| formula | symmetry | system | method | remark | E_surf with the bulk solid and H2 molecules as reference states [J/m²] |
|---|---|---|---|---|---|
| ordered Si0.5Sn0.5(0 0 1) | Pnnm, No. 58 | H-capped slab of thickness 10.6 Å | DFT-PBEsol | - | 0.306 |
| SnGe2(1 1 0) | Imma, No. 74 | H-capped slab of thickness 6.0 Å | DFT-PBEsol | - | 0.383 |
| SnGe3 | Cmcm | (001) surface, 6.3 Å film, hydrogen-capped | vdW-DF3-opt1 | doubtful: it includes the strain energy of another functional's geometry | 0.437 |
| silicon(1 1 0) | C2/m, No. 12 | H-capped slab of thickness 10.8 Å | r²SCAN+rVV10 | - | 0.171 |